Computed values

crystal & space group & system & functional & remark & Fermi contact term a for ¹⁰⁷Ag [MHz] & anisotropic ¹⁰⁷Ag hyperfine constant b (A∥ = a + 2b) [MHz] \\
\hline
wurtzite ZnO & P63mc & Ag on Zn's site next to N on O's site, charge +2, spin 1, about Cs symmetry, nucleus: Ag with 1 N at 2.13 Å and 2 O at 2.25 Å, part of the defect, 2.13 Å from the atom with the most spin & r²SCAN on HSE06 geometries & transition-metal guests' couplings missed their lab check; the orbital term is left out, and may be large & -59.9 & -5.72 \\